Within rev-vdW-DF2, boron monoselenide (BSe) (R-3m) is found to have an optical transition energy (median) of 5.760 eV.
Ta5NbW6 (Immm) was studied in DFT (PBEsol), where its B0 equals 261 GPa.
Neutral Ca on the Pd site (site 1 of 3) in Ca2Pd4Ga3Sb (P-4m2) (relative to the pure elements, supercell of 30 atoms) was studied in r2SCAN+SOC, where its ΔEf equals 1.95 eV.
Within r2SCAN+D3(BJ)-ATM, a neutral F self-interstitial in Cs2OsO2F4 (C2/m) (supercell size: 36 atoms) is found to have a total spin magnetic moment of the cell of 1 μ_B.